First-principles data

crystal; case; theory; Cr 4s character of the vertically ionized orbital [%]; Cr 3d character of the vertically ionized orbital [%]; C 2p character of the vertically ionized orbital [%]; r_rms (ionized orbital, vertical ionization) [angstrom]
gaseous CrMe; name: methylchromium; ωB97M-V//ωB97X-D3(BJ); 56; 32; 8; 1.6